| compound | space group | functional | threshold energy for strong absorption (10 per micrometer) [eV] | spectral reflectance at 589 nm [%] | real part of the complex refractive index at 589 nm | k at 589 nm | real part of the complex refractive index at 193 nm | k at 193 nm |
|---|---|---|---|---|---|---|---|---|
| SrBaNH | P63mc | r²SCAN | 2.236 | 26.89 | 3.146 | 0.153 | 1.272 | 0.979 |